{"compound": "hydroxylated wz-ZnO(0001) with 5.6 bridging OH per nm²", "system": "etch step *Zn + *OH + HF(g) + HF(g) → *Zn-F + HF(g) + H2O(g) (HF turning OH into H2O, with a second HF as the proton's relay), 1.08 nm² cell", "method": "r2SCAN+rVV10", "remark": "the polar slab has an unscreened field", "length of the new Zn-F bond in the product [Å]": 2.11}